DFT results

HSE06 hybrid DFT run on orthorhombic YInOSe₂ (No. 39), at the lattice parameters of LaInOSe₂ finished: calculated band gap = 1.8 eV
r2SCAN meta-GGA run on LaZnAl (Imm2) (remark: doubtful) finished: λ = 0.237, electron mean free path λ (300 K) = 8.943 nm
r²SCAN+rVV10 run on hexagonal Pt₂Ge (No. 194) finished: ΔHf = -0.2 eV/atom
MACE-MPA-0+D3(BJ) (machine-learned potential) run on trigonal Sr₃SSe₂ (No. 164) finished: ΔHf = -2.2 eV/atom
DFT-LDA run on NiAs-type titanium arsenide (No. 194), at p = 8 GPa finished: electronic DOS in a window of about ±0.2 eV centered on the Fermi energy = 0.754 states/eV per atom, average Fermi velocity = 3.239 10⁵ m/s
PBEsol+DMFT run on hcp Fe (P63/mmc) finished: max. long-lived d moment (PM state) = 0.314 μ_B, largest instantaneous d-electron local moment = 1.847 μ_B, quasiparticle mass enhancement factor m*/mb = 1.528
r2SCAN meta-GGA run on monoclinic BaSr₃Mg₂As₄ (No. 8) finished: ΔHf = -1.3 eV/atom
r2SCAN meta-GGA run on tetragonal MgZn₃Zr₄Rh₄ (No. 107), -1.6% [001] uniaxial strain (remark: without LO-TO splitting) finished: highest Γ-point phonon frequency = 324 cm^-1
DFT (PBEsol) run on monoclinic Na₂Cu₂SnTe₄ (No. 12) (remark: without LO-TO splitting) finished: highest Γ-point phonon frequency = 185 cm^-1
DFT (PBEsol) run on orthorhombic Sc₂ZrAuCu₂Al₃ (No. 38) finished: electronic DOS in a window of about ±0.2 eV centered on the Fermi energy = 0.674 states/eV per atom, isotropic shear modulus μ (Hill approximation) = 48.87 GPa, Young's modulus (Voigt–Reuss–Hill average) = 128.6 GPa, νH = 0.315, longitudinal wave velocity of the polycrystalline aggregate = 5.333 km s⁻¹, transverse sound velocity vt of the polycrystalline aggregate = 2.769 km s⁻¹
DFT (PBEsol) run on Ca2Ti2SnO8 (C2/m) finished: hole conductivity effective mass (directional harmonic mean) = 2.434 m₀, isotropic shear modulus μ (Hill approximation) = 43.32 GPa, Young's modulus (Voigt–Reuss–Hill average) = 116.9 GPa, νH = 0.349, longitudinal wave velocity of the polycrystalline aggregate = 6.646 km s⁻¹, transverse sound velocity vt of the polycrystalline aggregate = 3.202 km s⁻¹
r2SCAN meta-GGA run on tetragonal Cs₂MgSiTe₄ (No. 121) finished: static dielectric constant = 8
DFT (PBEsol) run on orthorhombic In₃Al₂P₃As₂ (No. 44), -2% equibiaxial strain in (001) finished: energy difference ΔE with respect to the unstrained lattice = 5.997 meV atom⁻¹, average in-plane stress (tensile positive) = -2.021 GPa
HSE06 hybrid DFT run on orthorhombic iron(III) vanadate (No. 22), at the lattice parameters of FeNbO₄ finished: calculated band gap = 1.4 eV [measured: unstrained FeVO4 (phase I, P-1): band gap = 2.1 eV]
HSE06 hybrid DFT run on YZn2Ga2 (I4/mmm), at 3 GPa (remark: without LO-TO splitting) finished: highest Γ-point phonon frequency = 273 cm^-1
DFT (PBEsol) run on YGeNO2 (Imma) finished: calculated band gap = 1.6 eV